Simulation summary

Q: What does r2SCAN meta-GGA give for the silicon interstitial in InAl<sub>3</sub>As<sub>4</sub> (P-43m, #215) (ordered alloy)?
A: The net atomic charge of Si from Bader analysis, defect charge state +2 is 0.18 e, the net atomic charge of Si from Bader analysis, defect charge state 0 is -0.26 e and the net atomic charge of Si from Bader analysis, defect charge state -2 is -0.15 e.